First-principles data

compound; case; functional; remark; initial-state O 1s core-level shift (CLS) from the mean O binding energy in the defect-free film [eV]; initial-state O 1s core-level binding energy shift relative to the same atom in the defect-free structure [eV]
a-InGaZnO4 (cooling rate 3 K/ps); "O atom (bonded to 1 In, 2 Ga and 1 Zn; 3.53 Å from the defect) at interstitial H (charge -1; as a hydroxyl; nearest metals Zn at 2.5 Å, Ga at 2.7 Å, Ga at 2.8 Å, Zn at 2.8 Å and In at 2.9 Å)"; r2SCAN meta-GGA; "not checked against measurements; a learned potential made the glass; metals trap two of the electrons, and in HSE06 such forms are almost never as stable as charge +1; without the cell's charged background, about 0.2 eV higher per unit of positive charge; with the core hole its sign may differ"; 0.04; -0.01